According to HSE06, PbLi2GeSe3S (#8) has a max. Γ phonon freq. (computed cell) of 377.9 cm^-1 and a ΔH_mix relative to Li2PbGeSe4 (I-42m) and Li2PbGeS4 (I-42m) of -0.484 meV per atom.
According to r²SCAN, ZnNaKTe2 (#119) has a max. Γ phonon freq. (computed cell) of 246.5 cm^-1.
At the HSE06 level, ordered Cs0.5K0.5AgO2 (#5) shows a max. Γ phonon freq. (computed cell) of 614.1 cm^-1 and a ΔH_mix relative to CsAgO2 (C2/c) and KAgO2 (C2/c) of 15.77 meV per atom.
According to r²SCAN, Al2ScCu3O6 (#12) has a max. Γ phonon freq. (computed cell) of 751.6 cm^-1 and a ΔH_mix relative to CuAlO2 (R-3m) and CuScO2 (R-3m) of 36.84 meV per atom.
At the r²SCAN level, In2PSb (Cm) shows a max. Γ phonon freq. (computed cell) of 311.0 cm^-1.
According to r²SCAN, HgSiSe (Pmn21) has a max. Γ phonon freq. (computed cell) of 308.9 cm^-1.
According to PET-MAD-S 1.6 (machine-learned potential), KAcSn2Se4 (I4/mmm) has a max. Γ phonon freq. (computed cell) of 204.0 cm^-1.
According to PBEsol, Li2TaNbO4 (P-6m2) (1 + 1 superlattice) has a max. Γ phonon freq. (computed cell) of 694.6 cm^-1.
At the HISS level, B2AsP (Cm) shows a max. Γ phonon freq. (computed cell) of 818.9 cm^-1 and a ΔH_mix relative to BAs (P63mc) and BP (P63mc) of 16.33 meV per atom.
According to PET-OMAD-S+D3(BJ) (machine-learned potential), AuC4N3 (#46) (remark: doubtful: it relaxed to a cell whose proportions differ from the given one's by over 8%) has a max. Γ phonon freq. (computed cell) of 2306 cm^-1.
At the r²SCAN level, LiAg5In2Al4Se12 (I-4) shows a max. Γ phonon freq. (computed cell) of 380.1 cm^-1 and a ΔH_mix relative to Ag3InAl2Se6 (I-4) and Li3InAl2Se6 (I-4) of -0.691 meV per atom.
According to PBEsol, CoInK2O4 (#8) has a max. Γ phonon freq. (computed cell) of 623.8 cm^-1 and a max. atomic spin moment ms of 1.555 μB.
At the PET-MAD-S 1.6 (machine-learned potential) level, CuLaBaS2Te (#63) shows a max. Γ phonon freq. (computed cell) of 269.1 cm^-1.
At the HSE06 level, CaC2N2Se2 (#15) shows a max. Γ phonon freq. (computed cell) of 2123 cm^-1.
At the EAM (force field) level, ZrTiAgCu (P4mm) shows a max. Γ phonon freq. (computed cell) of 247.4 cm^-1 and a ΔH_mix relative to Ti2AgCu (P4mm) and Zr2AgCu (P4mm) of -17.46 meV per atom.
At the PBEsol level, Bi2Lu3SbO6 (#12) shows a max. Γ phonon freq. (computed cell) of 558.0 cm^-1 and a ΔH_mix relative to LuBiO2 (R-3m) and LuSbO2 (R-3m) of 0.949 meV per atom.
At the EAM (force field) level, CoCu5 (P2/m) shows a max. Γ phonon freq. (computed cell) of 287.0 cm^-1.
At the SevenNet-l3i5 (machine-learned potential) level, ordered LiSn0.5Ge0.5Se2 (#8) shows a max. Γ phonon freq. (computed cell) of 308.1 cm^-1.
At the r²SCAN level, Ba4SbICl4 (Cm) shows a max. Γ phonon freq. (computed cell) of 187.4 cm^-1.
According to BEEF-vdW, HgNa2BrCl3 (#38) has a max. Γ phonon freq. (computed cell) of 226.7 cm^-1 and a ΔH_mix relative to Na2HgBr4 (Cmmm) and Na2HgCl4 (Cmmm) of -8.507 meV per atom.
According to r2SCAN+D3(BJ), TaRbOI4 (#5) has a max. Γ phonon freq. (computed cell) of 592.6 cm^-1.
At the HSE06 level, AcCuF6 (C2/m) (at 5 GPa) shows a max. Γ phonon freq. (computed cell) of 613.8 cm^-1 and a max. atomic spin moment ms of 1.312 μB.
According to HSE06, ordered IrPTe0.25S0.75 (#146) has a max. Γ phonon freq. (computed cell) of 462.3 cm^-1 and a ΔH_mix relative to IrPTe (P213) and IrPS (P213) of 77.71 meV per atom.
At the PBEsol level, YScNb2O8 (I-4) shows a max. Γ phonon freq. (computed cell) of 777.5 cm^-1.
At the r2SCAN+D3(BJ) level, Al2Se2S (#8) shows a max. Γ phonon freq. (computed cell) of 507.1 cm^-1 and a ΔH_mix relative to Al2Se3 (P3m1) and Al2S3 (P3m1) of 5.664 meV per atom.
According to PBEsol, ordered Hg0.8Zn0.2S0.2Te0.8 (#8) has a max. Γ phonon freq. (computed cell) of 284.1 cm^-1.
At the HSE06 level, BaSrTlTaO6 (F-43m) shows a max. Γ phonon freq. (computed cell) of 847.4 cm^-1.
At the r²SCAN level, ordered Hg0.25Mg0.75S0.25Te0.75 (#38) shows a max. Γ phonon freq. (computed cell) of 322.0 cm^-1.
According to r²SCAN, Sr4Mg4Si3Ge (Pm) has a max. Γ phonon freq. (computed cell) of 277.3 cm^-1 and a ΔH_mix relative to SrMgSi (Pnma) and SrMgGe (Pnma) of 0.025 meV per atom.
At the MACE-MPA-0 (machine-learned potential) level, ordered Ba0.5Sr0.5PbO3 (#121) shows a max. Γ phonon freq. (computed cell) of 616.3 cm^-1.
According to r²SCAN, InLaOTe2 (#29) (on the lattice of LaGaOTe2) has a max. Γ phonon freq. (computed cell) of 453.0 cm^-1.
According to PBEsol, AlIn2BP4 (#121) has a max. Γ phonon freq. (computed cell) of 606.9 cm^-1.